According to r²SCAN+U+rVV10, triclinic Ni(NO3)2·4H2O (P-1, triclinic) has a mean Bader atomic volume of nitrogen of 5.3 Å³, a mean Bader atomic volume of hydrogen of 1.7 Å³, a mean Bader atomic volume of nickel of 8.9 Å³ and a mean Bader atomic volume of oxygen of 14.6 Å³.
At the r²SCAN level, BaNd2PdO5 (P4/mbm) shows a mean Bader atomic volume of barium of 23.2 Å³, a mean Bader atomic volume of neodymium of 15.6 Å³, a mean Bader atomic volume of palladium of 16.6 Å³ and a mean Bader atomic volume of oxygen of 12.9 Å³.
According to r²SCAN+rVV10, trigonal CsKSeS (P3m1, trigonal) has a mean Bader atomic volume of cesium of 40.9 Å³, a mean Bader atomic volume of potassium of 22.6 Å³, a mean Bader atomic volume of selenium of 41.8 Å³ and a mean Bader atomic volume of sulfur of 36.5 Å³.
At the r²SCAN level, tetragonal TiTcGa (I4mm, tetragonal) shows a mean Bader atomic volume of titanium of 9.8 Å³, a mean Bader atomic volume of technetium of 19.5 Å³ and a mean Bader atomic volume of gallium of 15.1 Å³.
At the r²SCAN level, trigonal Y2Mg3Au4 (P-3m1, trigonal) shows a mean Bader atomic volume of yttrium of 15.5 Å³, a mean Bader atomic volume of magnesium of 7.4 Å³ and a mean Bader atomic volume of gold of 34.0 Å³.
At the r²SCAN level, tetragonal Ni9Ge2As (P4/mmm, tetragonal) shows a mean Bader atomic volume of nickel of 10.5 Å³, a mean Bader atomic volume of germanium of 12.4 Å³ and a mean Bader atomic volume of arsenic of 13.8 Å³.
According to r²SCAN, tetragonal TlBa2AcF8 (I-4m2, tetragonal) has a mean Bader atomic volume of thallium of 28.5 Å³, a mean Bader atomic volume of barium of 24.4 Å³, a mean Bader atomic volume of actinium of 21.7 Å³ and a mean Bader atomic volume of fluorine of 16.2 Å³.
At the r²SCAN level, tetragonal CoIrSi (P4/nmm, tetragonal) shows a mean Bader atomic volume of cobalt of 9.9 Å³, a mean Bader atomic volume of iridium of 18.1 Å³ and a mean Bader atomic volume of silicon of 9.1 Å³.
At the r²SCAN+rVV10 level, monoclinic C14H8ClCrHgNO3 (P21, monoclinic) shows a mean Bader atomic volume of chlorine of 32.3 Å³.
At the r²SCAN level, cubic Sc3GaC (Pm-3m, cubic) shows a mean Bader atomic volume of scandium of 11.8 Å³, a mean Bader atomic volume of gallium of 36.5 Å³ and a mean Bader atomic volume of carbon of 17.4 Å³.
At the r²SCAN level, tetragonal Mg2Pt9Bi (P4/mmm, tetragonal) shows a mean Bader atomic volume of magnesium of 4.9 Å³, a mean Bader atomic volume of platinum of 18.3 Å³ and a mean Bader atomic volume of bismuth of 16.4 Å³.
At the r²SCAN level, rhombohedral Zr2Co3Zn (R-3m, rhombohedral) shows a mean Bader atomic volume of zirconium of 14.6 Å³, a mean Bader atomic volume of cobalt of 14.8 Å³ and a mean Bader atomic volume of zinc of 14.8 Å³.
At the r²SCAN level, trigonal CsRbOsF6 (P312, trigonal) shows a mean Bader atomic volume of cesium of 38.3 Å³, a mean Bader atomic volume of rubidium of 26.2 Å³, a mean Bader atomic volume of osmium of 12.2 Å³ and a mean Bader atomic volume of fluorine of 17.2 Å³.
At the r²SCAN level, trigonal Ca3Pt9SiB2 (P-3m1, trigonal) shows a mean Bader atomic volume of calcium of 12.2 Å³, a mean Bader atomic volume of platinum of 21.5 Å³, a mean Bader atomic volume of silicon of 10.6 Å³ and a mean Bader atomic volume of boron of 5.7 Å³.
According to r²SCAN+rVV10, Cs2RbYCl6 (Pmmn) has a mean Bader atomic volume of cesium of 39.8 Å³, a mean Bader atomic volume of rubidium of 27.0 Å³, a mean Bader atomic volume of yttrium of 13.6 Å³ and a mean Bader atomic volume of chlorine of 35.5 Å³.
According to r²SCAN, orthorhombic Ni2CuAl (Cmmm, orthorhombic) has a mean Bader atomic volume of nickel of 14.0 Å³, a mean Bader atomic volume of copper of 11.4 Å³ and a mean Bader atomic volume of aluminum of 5.7 Å³.
At the r²SCAN+rVV10 level, monoclinic Rb3As2 (C2/c, monoclinic) shows a mean Bader atomic volume of rubidium of 30.2 Å³ and a mean Bader atomic volume of arsenic of 44.2 Å³.
According to r²SCAN, AuRh(SO4)2 (C2/m) has a mean Bader atomic volume of gold of 27.7 Å³, a mean Bader atomic volume of rhodium of 11.8 Å³, a mean Bader atomic volume of sulfur of 3.6 Å³ and a mean Bader atomic volume of oxygen of 14.1 Å³.
According to r²SCAN, rhombohedral Y2Mg2Cu15 (R-3m, rhombohedral) has a mean Bader atomic volume of yttrium of 15.3 Å³, a mean Bader atomic volume of magnesium of 5.9 Å³ and a mean Bader atomic volume of copper of 15.0 Å³.
According to r²SCAN, orthorhombic FeNi5Pt6 (Immm, orthorhombic) has a mean Bader atomic volume of iron of 9.3 Å³, a mean Bader atomic volume of nickel of 10.0 Å³ and a mean Bader atomic volume of platinum of 16.6 Å³.
According to r²SCAN+rVV10, triclinic C11H16Cl2CuN4 (P-1, triclinic) has a mean Bader atomic volume of nitrogen of 11.5 Å³, a mean Bader atomic volume of hydrogen of 6.0 Å³, a mean Bader atomic volume of copper of 12.1 Å³, a mean Bader atomic volume of carbon of 9.4 Å³ and a mean Bader atomic volume of chlorine of 29.3 Å³.
At the r²SCAN level, monoclinic TaNbSi4 (C2/m, monoclinic) shows a mean Bader atomic volume of tantalum of 14.0 Å³, a mean Bader atomic volume of niobium of 13.6 Å³ and a mean Bader atomic volume of silicon of 15.0 Å³.
According to r²SCAN+rVV10, triclinic C30H24N4 (P-1, triclinic) has a mean Bader atomic volume of carbon of 10.8 Å³, a mean Bader atomic volume of hydrogen of 6.6 Å³ and a mean Bader atomic volume of nitrogen of 14.4 Å³.
According to r²SCAN, monoclinic Pd2Au3Sn8 (P2/m, monoclinic) has a mean Bader atomic volume of palladium of 21.0 Å³, a mean Bader atomic volume of gold of 25.3 Å³ and a mean Bader atomic volume of tin of 23.8 Å³.
At the r²SCAN level, hexagonal Ba3MgRh2O9 (P63/mmc, hexagonal) shows a mean Bader atomic volume of barium of 21.8 Å³, a mean Bader atomic volume of magnesium of 4.5 Å³, a mean Bader atomic volume of rhodium of 10.0 Å³ and a mean Bader atomic volume of oxygen of 12.6 Å³.
At the r²SCAN level, Sc12Ni6Al (Im-3) shows a mean Bader atomic volume of scandium of 14.1 Å³, a mean Bader atomic volume of nickel of 24.1 Å³ and a mean Bader atomic volume of aluminum of 39.7 Å³.
According to r²SCAN+U, orthorhombic CsMgNpF6 (Imma, orthorhombic) has a mean Bader atomic volume of cesium of 35.0 Å³, a mean Bader atomic volume of magnesium of 4.5 Å³, a mean Bader atomic volume of neptunium of 19.1 Å³ and a mean Bader atomic volume of fluorine of 15.6 Å³.
At the r²SCAN level, tetragonal Rb2NaTiOF5 (I4mm, tetragonal) shows a mean Bader atomic volume of rubidium of 23.4 Å³, a mean Bader atomic volume of sodium of 8.0 Å³, a mean Bader atomic volume of titanium of 6.8 Å³, a mean Bader atomic volume of oxygen of 16.1 Å³ and a mean Bader atomic volume of fluorine of 14.8 Å³.
At the r²SCAN+rVV10 level, Rb3LaSc2Te6 (C2/m) shows a mean Bader atomic volume of rubidium of 29.7 Å³, a mean Bader atomic volume of lanthanum of 23.4 Å³, a mean Bader atomic volume of scandium of 12.3 Å³ and a mean Bader atomic volume of tellurium of 49.0 Å³.
According to r²SCAN+rVV10, triclinic C19H15NO3S (P-1, triclinic) has a mean Bader atomic volume of carbon of 9.4 Å³, a mean Bader atomic volume of hydrogen of 6.4 Å³, a mean Bader atomic volume of oxygen of 16.4 Å³, a mean Bader atomic volume of nitrogen of 12.6 Å³ and a mean Bader atomic volume of sulfur of 25.8 Å³.
According to r²SCAN+U+rVV10, In4CrCl7 (C2/m) has a mean Bader atomic volume of indium of 26.8 Å³, a mean Bader atomic volume of chromium of 10.0 Å³ and a mean Bader atomic volume of chlorine of 28.2 Å³.
According to r²SCAN+U+rVV10, römerite (Fe3(SO4)4·14H2O) has a mean Bader atomic volume of iron of 8.2 Å³, a mean Bader atomic volume of hydrogen of 1.6 Å³, a mean Bader atomic volume of sulfur of 3.5 Å³ and a mean Bader atomic volume of oxygen of 16.6 Å³.